## LiAsSe2(010) surface (Cc, monoclinic), 8.1 Å film
PW91 results
remark: doubtful: it includes the strain energy of another functional's geometry
surface energy per unit area: 0.20 J/m²